Formula & Space group & Theory & Result \\
\hline
CaMgAg4 & F-43m & DFT-r2SCAN & Im ε$_{inter}$ at ħω = 0.5 eV 75; Im ε$_{inter}$ at ħω = 0.75 eV 42; Im ε$_{inter}$ at ħω = 1 eV 25; Im ε$_{inter}$ at ħω = 1.25 eV 18; Im ε$_{inter}$ at ħω = 1.5 eV 14; Im ε$_{inter}$ at ħω = 2 eV 6.4 \\
ZrSi$_{2}$ (zirconium disilicide) & #65 & DFT-r2SCAN & Im ε$_{inter}$ at ħω = 0.5 eV 44; Im ε$_{inter}$ at ħω = 0.75 eV 34; Im ε$_{inter}$ at ħω = 1 eV 31; Im ε$_{inter}$ at ħω = 1.25 eV 32; Im ε$_{inter}$ at ħω = 1.5 eV 31; Im ε$_{inter}$ at ħω = 2 eV 23 \\
CaIrGaSn & #12 & DFT-r2SCAN & Im ε$_{inter}$ at ħω = 3 eV 11; Im ε$_{inter}$ at ħω = 5 eV 7.1 \\
La$_{4}$NiGa$_{12}$ & #229 & DFT-r2SCAN & Im ε$_{inter}$ at ħω = 3 eV 11; Im ε$_{inter}$ at ħω = 5 eV 8.3 \\
Ta$_{4}$Ru$_{2}$N & #227 & DFT-r2SCAN & Im ε$_{inter}$ at ħω = 3 eV 18; Im ε$_{inter}$ at ħω = 5 eV 14 \\
Hf$_{3}$Ag & #223 & DFT-r2SCAN & Im ε$_{inter}$ at ħω = 0.5 eV 56; Im ε$_{inter}$ at ħω = 0.75 eV 39; Im ε$_{inter}$ at ħω = 1 eV 38; Im ε$_{inter}$ at ħω = 1.25 eV 35; Im ε$_{inter}$ at ħω = 1.5 eV 41; Im ε$_{inter}$ at ħω = 2 eV 26 \\
Y2Ir3Ge & P63/mmc & DFT-r2SCAN & Im ε$_{inter}$ at ħω = 3 eV 17; Im ε$_{inter}$ at ħω = 5 eV 8.4 \\
HfAuGe$_{2}$ & #129 & DFT-r2SCAN & Im ε$_{inter}$ at ħω = 3 eV 17; Im ε$_{inter}$ at ħω = 5 eV 9.5 \\
LaMg$_{2}$Sn$_{2}$ & #123 & DFT-r2SCAN & Im ε$_{inter}$ at ħω = 0.5 eV 38; Im ε$_{inter}$ at ħω = 0.75 eV 33; Im ε$_{inter}$ at ħω = 1 eV 27; Im ε$_{inter}$ at ħω = 1.25 eV 25; Im ε$_{inter}$ at ħω = 1.5 eV 21; Im ε$_{inter}$ at ħω = 2 eV 20 \\
NbSn$_{2}$ & #70 & DFT-r2SCAN & Im ε$_{inter}$ at ħω = 0.5 eV 72; Im ε$_{inter}$ at ħω = 0.75 eV 48; Im ε$_{inter}$ at ħω = 1 eV 29; Im ε$_{inter}$ at ħω = 1.25 eV 22; Im ε$_{inter}$ at ħω = 1.5 eV 22; Im ε$_{inter}$ at ħω = 2 eV 21 \\
LaMg$_{9}$Ag$_{3}$ & #12 & DFT-r2SCAN & Im ε$_{inter}$ at ħω = 3 eV 9.0; Im ε$_{inter}$ at ħω = 5 eV 2.3 \\
Sc2GeP & Cmcm & DFT-r2SCAN & Im ε$_{inter}$ at ħω = 3 eV 13; Im ε$_{inter}$ at ħω = 5 eV 9.3 \\